{"compound": "Zr4VWN6", "space_group": "C2/m", "method": "SevenNet-0 (machine-learned potential)", "remark": "not the ground state", "G_VRH [GPa]": 45.02, "Hill-averaged Young's modulus [GPa]": 127.8, "frequency of the highest optical mode at Γ in the computed cell [cm^-1]": 477.3, "isotropic Poisson ratio (VRH)": 0.419, "longitudinal wave velocity of the polycrystalline aggregate [km s⁻¹]": 6.246, "vt (polycrystal) [km s⁻¹]": 2.325}
{"compound": "LiLuPdSn", "space_group": "F-43m", "method": "MACE-MPA-0 (machine-learned potential)", "G_VRH [GPa]": 44.62, "Hill-averaged Young's modulus [GPa]": 115.8, "elastic stiffness c11 [GPa]": 124.5, "elastic stiffness c12 [GPa]": 80.37, "elastic stiffness c44 [GPa]": 71.20, "isotropic Poisson ratio (VRH)": 0.297}
{"compound": "NiAg8", "space_group": "I4/mmm", "method": "EAM (force field)", "G_VRH [GPa]": 35.10, "Hill-averaged Young's modulus [GPa]": 95.31, "elastic stiffness c11 [GPa]": 168.8, "elastic stiffness c12 [GPa]": 65.86, "elastic stiffness c13 [GPa]": 99.32, "elastic stiffness c33 [GPa]": 137.5}
{"compound": "Cu2In2SeSTe2", "space_group": "C2", "method": "DFT-PBEsol", "G_VRH [GPa]": 21.91, "Hill-averaged Young's modulus [GPa]": 58.44, "isotropic Poisson ratio (VRH)": 0.334, "longitudinal wave velocity of the polycrystalline aggregate [km s⁻¹]": 3.885, "vt (polycrystal) [km s⁻¹]": 1.941, "Debye temperature ΘD from the average sound velocity [K]": 219.4}
{"compound": "CaCdSe2", "space_group": "P4/mmm", "method": "MACE-MPA-0 (machine-learned potential)", "G_VRH [GPa]": 26.25, "Hill-averaged Young's modulus [GPa]": 67.12, "elastic stiffness c11 [GPa]": 90.12, "elastic stiffness c12 [GPa]": 36.40, "elastic stiffness c13 [GPa]": 29.23, "elastic stiffness c33 [GPa]": 85.08}
{"compound": "HfAgPtPd", "space_group": "Pmmm", "method": "SevenNet-l3i5 (machine-learned potential)", "remark": "doubtful: it relaxed to a cell whose proportions differ from the given one's by over 8%", "G_VRH [GPa]": 39.38, "Hill-averaged Young's modulus [GPa]": 109.5, "isotropic Poisson ratio (VRH)": 0.391, "longitudinal wave velocity of the polycrystalline aggregate [km s⁻¹]": 3.919, "vt (polycrystal) [km s⁻¹]": 1.659, "Debye temperature ΘD from the average sound velocity [K]": 216.9}
{"compound": "Ba2ZrGeO6", "space_group": "P4/mmm", "method": "DFT-PBEsol", "G_VRH [GPa]": 106.0, "Hill-averaged Young's modulus [GPa]": 261.5, "elastic stiffness c11 [GPa]": 301.3, "elastic stiffness c12 [GPa]": 91.07, "elastic stiffness c13 [GPa]": 93.61}
{"compound": "BaMgAsH", "space_group": "P4/nmm", "method": "PET-MAD-S 1.6 (machine-learned potential)", "G_VRH [GPa]": 28.47, "Hill-averaged Young's modulus [GPa]": 68.42, "elastic stiffness c11 [GPa]": 95.41, "elastic stiffness c12 [GPa]": 8.14, "elastic stiffness c13 [GPa]": 22.76, "elastic stiffness c33 [GPa]": 52.63}
{"compound": "TiMo2SiC2", "space_group": "P63/mmc", "method": "PET-OMAD-S (machine-learned potential)", "G_VRH [GPa]": 125.2, "Hill-averaged Young's modulus [GPa]": 318.9, "elastic stiffness c11 [GPa]": 363.5, "elastic stiffness c12 [GPa]": 144.4, "elastic stiffness c13 [GPa]": 186.6, "elastic stiffness c33 [GPa]": 357.3}
{"compound": "Ni3Cu2Ge", "space_group": "Cmmm", "method": "MACE-MPA-0 (machine-learned potential)", "G_VRH [GPa]": 65.08, "Hill-averaged Young's modulus [GPa]": 172.4, "isotropic Poisson ratio (VRH)": 0.324, "longitudinal wave velocity of the polycrystalline aggregate [km s⁻¹]": 5.291, "vt (polycrystal) [km s⁻¹]": 2.698, "Debye temperature ΘD from the average sound velocity [K]": 397.2}
{"compound": "Cu2AlGa3O8", "space_group": "R-3m", "method": "MACE-MPA-0 (machine-learned potential)", "G_VRH [GPa]": 54.48, "Hill-averaged Young's modulus [GPa]": 145.9, "frequency of the highest optical mode at Γ in the computed cell [cm^-1]": 603.7, "mixing enthalpy with respect to Fd-3m CuAl2O4 and Fd-3m CuGa2O4 [meV per atom]": 6.023, "isotropic Poisson ratio (VRH)": 0.340, "longitudinal wave velocity of the polycrystalline aggregate [km s⁻¹]": 6.345}
{"compound": "MoRh2Al", "space_group": "P4/mmm", "method": "PET-OMAD-S (machine-learned potential)", "G_VRH [GPa]": 127.0, "Hill-averaged Young's modulus [GPa]": 322.2, "elastic stiffness c11 [GPa]": 416.9, "elastic stiffness c12 [GPa]": 109.7, "elastic stiffness c13 [GPa]": 175.7, "elastic stiffness c33 [GPa]": 328.0}
{"compound": "Hg2ZnSe2Te", "space_group": "I-4m2", "method": "DFT (LDA)", "G_VRH [GPa]": 17.23, "Hill-averaged Young's modulus [GPa]": 46.98, "elastic stiffness c11 [GPa]": 86.56, "elastic stiffness c12 [GPa]": 35.92, "elastic stiffness c13 [GPa]": 50.21, "elastic stiffness c33 [GPa]": 70.17}
{"compound": "Lu2AsPO8", "space_group": "I-4m2", "method": "PET-OMAD-S (machine-learned potential)", "G_VRH [GPa]": 55.22, "Hill-averaged Young's modulus [GPa]": 145.6, "frequency of the highest optical mode at Γ in the computed cell [cm^-1]": 999.7, "mixing enthalpy with respect to I41/amd LuPO4 and I41/amd LuAsO4 [meV per atom]": 5.126, "isotropic Poisson ratio (VRH)": 0.319, "longitudinal wave velocity of the polycrystalline aggregate [km s⁻¹]": 5.612}
{"compound": "ZnAsP", "space_group": "I212121", "method": "MACE-MPA-0 (machine-learned potential)", "G_VRH [GPa]": 25.33, "Hill-averaged Young's modulus [GPa]": 63.76, "isotropic Poisson ratio (VRH)": 0.258, "longitudinal wave velocity of the polycrystalline aggregate [km s⁻¹]": 4.152, "vt (polycrystal) [km s⁻¹]": 2.370, "Debye temperature ΘD from the average sound velocity [K]": 284.1}
{"compound": "Ta4Zr2C3", "space_group": "P3m1", "method": "PET-OMAD-S (machine-learned potential)", "G_VRH [GPa]": 82.08, "Hill-averaged Young's modulus [GPa]": 214.3, "elastic stiffness c11 [GPa]": 348.8, "elastic stiffness c12 [GPa]": 96.69, "elastic stiffness c13 [GPa]": 106.2, "elastic stiffness c33 [GPa]": 336.3}